Calculated properties

rev-vdW-DF2 run on Si(100)-(2×1), with one H on each dimer atom, band of the antisymmetric C-H stretch of CH2 bonded to C and Si (mixed with the antisymmetric C-H stretch of CH2 bonded to two C; one mode per cell) at the reacting site after the step Si-H* + Si(nPr)(OMe)3 → Si-Si(nPr)(OMe)2* + MeOH, 1.2 nm² cell (remark: the product may have lower forms) finished: d_avg of the bonds involved in the stretching mode = 1.107 Å
r²SCAN+rVV10 run on Q³ α-cristobalite SiO2(101) surface (4.9 SiOH nm⁻²), band of the symmetric C-H stretch of CH3 bonded to In (2 modes per cell) at the reacting site after the step O-H* + InMe3 → O-InMe2* + CH4, cell area 1.6 nm² (remark: the product may have lower forms) finished: d_avg of the bonds involved in the stretching mode = 1.091 Å, Cartesian IFC between the bonded atoms in the bond direction = 30.9 eV/Å²
r²SCAN+rVV10 run on β-Si3N4(0001) with 6.0 NH2 and 6.0 NH per nm², band of the antisymmetric C-H stretch of CH3 bonded to C (6 modes per cell) at the reacting site after the step N-H* + Hf(NEtMe)4 → N-Hf(NEtMe)3* + HNEtMe, 1.5 nm² cell (remark: the product may have lower forms) finished: d_avg of the bonds involved in the stretching mode = 1.094 Å, Cartesian IFC between the bonded atoms in the bond direction = 29.6 eV/Å²